## ordered Cs0.5Li0.5Ag2Bi (P3m1, No. 156)
r2SCAN results
density ρ: 7.159 g/cc
mean distance to the closest neighbouring atom: 2.961 Å
lattice constant a: 4.849 Å
length of lattice vector c: 11.27 Å
average first-shell bond length around the Ag site: 3.039 Å

## Sr2ZrSnO6 (Fm-3m)
r2SCAN results
density ρ: 5.789 g/cc
mean distance to the closest neighbouring atom: 2.212 Å
lattice constant a: 8.204 Å
⟨d⟩ from the Sn site to its 6 NNs: 2.036 Å

## NbCo (Pnma, No. 62)
r2SCAN results
density ρ: 9.081 g/cc
mean distance to the closest neighbouring atom: 2.478 Å
lattice constant a: 10.17 Å
unit-cell parameter b: 4.248 Å
length of lattice vector c: 5.141 Å
min. NN distance for Co: 2.432 Å

## Ag2CuPS4 (Aem2, No. 39)
HSE06 results
density ρ: 4.486 g/cc
mean distance to the closest neighbouring atom: 2.213 Å
lattice constant a: 8.034 Å
unit-cell parameter b: 7.911 Å
length of lattice vector c: 10.21 Å